Computed values

1. GaMg3Ni2(110) slab (Fd-3m, cubic): r²SCAN adsorption energy of intact H2 (r²SCAN) -0.47 eV
2. Cu5LaSn(10-10) slab (P63/mmc, hexagonal): r²SCAN adsorption energy of intact H2 (r²SCAN) -0.12 eV
3. CaIn6Tm(001) slab (P4/mmm, tetragonal): r²SCAN adsorption energy of intact H2 (r²SCAN) -0.09 eV
4. manganochromite (Cr2MnO4), (100) facet: r²SCAN adsorption energy of intact H2 (r²SCAN) -0.17 eV
5. PrRh2Zn4(110) slab (P42/mnm, tetragonal): r²SCAN adsorption energy of intact H2 (r²SCAN) -0.38 eV
6. GeP4SiZn2(100) slab (I-4, tetragonal): r²SCAN adsorption energy of intact H2 (r²SCAN) -0.05 eV
7. Ba2O9Ti5(001) slab (P4/mmm, tetragonal): r²SCAN adsorption energy of intact H2 (r²SCAN) -0.09 eV
8. ThZn12(101) slab (I4/mmm, tetragonal): r²SCAN adsorption energy of intact H2 (r²SCAN) -0.23 eV
9. TiCrC2 (P63/mmc), (10-10) surface: r²SCAN adsorption energy of intact H2 (r²SCAN) -0.40 eV
10. NiSc2Si3(001) slab (P21/m, monoclinic): r²SCAN adsorption energy of intact H2 (r²SCAN) -0.17 eV
11. SbSc3Te2(01-12) slab (R-3m, rhombohedral): r²SCAN adsorption energy of intact H2 (r²SCAN) -0.22 eV
12. post-perovskite CaIrO3(130) slab: r²SCAN adsorption energy of intact H2 (r²SCAN) -0.66 eV
13. Er4S3(01-18) slab (R-3m, rhombohedral): r²SCAN adsorption energy of intact H2 (r²SCAN) -0.15 eV
14. chalcopyrite InLiS2(110) slab: r²SCAN adsorption energy of intact H2 (r²SCAN) -0.10 eV
15. Ca2Ga2O5 (Ima2), (010) surface: r²SCAN adsorption energy of intact H2 (r²SCAN) -0.12 eV
16. AcN2(10-1) slab (C2/c, monoclinic): r²SCAN adsorption energy of intact H2 (r²SCAN) -0.15 eV